Crystal	Space group	Functional	a-axis lattice constant [Å]	c lattice constant [Å]	Density ρ [g/cc]	Mean distance to the closest neighbouring atom [Å]
LaGa2Ge2	P-3m1	DFT-r2SCAN	4.396	6.812	6.170	2.667